MnIrSi (manganese iridium silicide) (Pnma)
functional: r2SCAN
noncollinear stabilization energy relative to the most stable collinear configuration: 0.0 meV per magnetic atom
non-collinear energy gain ΔE at fixed cell and atomic positions: 2.7 meV per magnetic atom
noncoplanar energy gain ΔE vs. the lowest collinear or coplanar spin arrangement: 0.0 meV per magnetic atom
energy gain of the lowest magnetic state found (collinear or noncollinear) over the trial's own order: 0.0 meV per magnetic atom
net magnetic moment per magnetic atom with unconstrained spin directions: 0.00 μB
magnetisation with non-collinear order allowed: 0.00 T

mullite-type Bi₂Fe₄O₉
functional: r2SCAN+U
noncollinear stabilization energy relative to the most stable collinear configuration: 5.5 meV per magnetic atom
non-collinear energy gain ΔE at fixed cell and atomic positions: 6.5 meV per magnetic atom
noncoplanar energy gain ΔE vs. the lowest collinear or coplanar spin arrangement: 0.0 meV per magnetic atom
energy gain of the lowest magnetic state found (collinear or noncollinear) over the trial's own order: 5.5 meV per magnetic atom
net magnetic moment per magnetic atom with unconstrained spin directions: 0.00 μB
magnetisation with non-collinear order allowed: 0.00 T